Calculated properties

Compound, Symmetry, Method, Result, measured
Pr2ThS5, Pnma, r²SCAN+rVV10, mass density 5.91 g/cm³; formation energy ΔEcp relative to the most competing phases -27 meV per atom, -
Na2SiO3, P63mc, r²SCAN, mass density 2.57 g/cm³; formation energy ΔEcp relative to the most competing phases 79 meV per atom; E_coh per atom 5.03 eV/atom, Na2SiO3 (Cmc21): density 2.61 g/cm³ (298 K)